| Crystal | Symmetry | Case | expt. | Functional | Result |
|---|---|---|---|---|---|
| GeS (germanium monosulfide) | P2$_{1}$/m | - | GeS (Pnma): cohesive energy = 715 kJ/mol (heats of formation) | AFQMC | cohesive energy 3.693 eV/atom |
| potassium silver hafnium fluoride KAgHfF$_{6}$ | P312 | - | - | PET-MAD-S 1.6 (machine-learned potential) | volume 18.3 Å³/atom |
| MnP-type cobalt arsenide | - | - | - | PET-OMat-S (machine-learned potential) | highest zone-centre vibration of the computed cell 293.5 cm⁻¹ |
| PbTe (lead(II) telluride) | P6$_{3}$/mmc | (11$\bar{2}$0) plane strained biaxially by +2.4% | - | MACE-MPA-0 (machine-learned potential) | energy relative to the unstrained cell 7.592 meV/atom; mean in-plane stress, positive in tension 1.383 GPa |